Calculated properties

* ScMn2Si2 (I4/mmm): DFT (r2SCAN) net magnetization 0.9 μB/atom
* Hf2ZrS6 (Cm), +2% uniaxial deformation along [100]: r²SCAN0 computed min. direct gap 2.814 eV, E_strain 2.734 meV atom⁻¹, uniaxial stress (tension positive) 1.956 GPa
* Li3VSe2Te2 (Cmm2): HISS computed band gap 2.4 eV
* VMo2B2 (P4/mbm): DFT (r2SCAN) formation energy per atom -0.6 eV/atom
* CoAl2 (Cmcm): HSE12s density of states within about 0.2 eV of the Fermi energy 0.196 states/eV per atom, Hill-averaged shear modulus GH 93.61 GPa, polycrystalline Young's modulus (Hill) 233.8 GPa, Poisson's ratio (Voigt–Reuss–Hill average) 0.249, polycrystalline P-wave velocity 7.473 km s⁻¹, polycrystalline transverse sound velocity 4.320 km s⁻¹
* La2Y2TeSe3At4 (Cm): r²SCAN+D3(BJ)-ATM computed band gap 2.2 eV
* HfSn2PtS8 (C2/m), +1.5% biaxial strain in the (100) plane: BEEF-vdW E_strain 1.913 meV atom⁻¹, direction-averaged in-plane stress σip (positive for tension) 0.880 GPa
* InGa4P3As2 (I-4m2): DFT (PBEsol) formation energy per atom -0.3 eV/atom